* K3SbTe3 in P213, No. 198, temperature: 600, bands: hse06, doping: 21: r2SCAN's bands fitted to HSE06's (without spin-orbit coupling) band gap of the bands used, in HSE06, negative for an overlap 2.40 eV
* La3Au3Bi4 in I-43d, No. 220, temperature: 900, bands: hse06, doping: 20: r2SCAN's bands fitted to HSE06's (without spin-orbit coupling) band gap of the bands used, in HSE06, negative for an overlap 0.75 eV